crystal  space group  system  theory  result
Zr₂CN  Pmmn  -  DFT-r2SCAN  volumetric mass density 6.888 g/cm³; mean nearest-neighbour distance 2.307 Å; cell length a 3.264 Å; b 5.447 Å; length of lattice vector c 11.31 Å
ScRuLa₂O₆  P4/mmm  at a pressure of 3 GPa  DFT-PBEsol  cell length a 3.947 Å; length of lattice vector c 7.923 Å; volumetric mass density 6.995 g/cm³; mean nearest-neighbour distance 2.129 Å; average of the 6 shortest interatomic distances from the Sc site 1.984 Å
CuAuLi₄Sb₂  R3m  (0001)-plane biaxial strain: +3%, cell clamped out of plane  PBE0  computed band gap Eg 0.93 eV
BiBaO₂Br  I4mm  -  SevenNet-l3i5 (machine-learned potential)  cell volume per atom 24.0 A^3/atom